CsI (Fm-3m), (001) surface, 15.3 Å film / PBEsol / surface energy per unit area: 0.1 J/m2
InGaAl2O6 (Cm), neutral Al vacancy (6-fold site), 30-atom cell / PBE / net μ_spin per cell: 3 Bohr magnetons / highest spin magnetic moment among all atomic sites: 0.664 Bohr magnetons
AlNbO₄ (aluminum niobate) (Cmmm), F_O defect (next to 1 Al and 2 Nb), 1 out of 16 / LDA / net μ_spin per cell: 0.969 Bohr magnetons / highest spin magnetic moment among all atomic sites: 0.152 Bohr magnetons
In₂AsP (P4̄m2), neutral As_In defect, 32-atom host supercell, chemical potentials taken from the elemental phases / vdW-DF-cx (remark: doubtful: it includes the strain energy of another functional's geometry) / E_form: 1.7 eV